{"formula": "BaCoTeO6", "sg": "P312", "xc": "r²SCAN+U", "density [g/cm³]": 5.38, "energy above competing phases [meV/atom]": 3}
{"formula": "monoclinic F5 Lu1 Zn1", "sg": "C2/c", "xc": "DFT (r2SCAN)", "density [g/cm³]": 5.35, "energy above competing phases [meV/atom]": 121, "cohesive energy [eV/atom]": 4.96}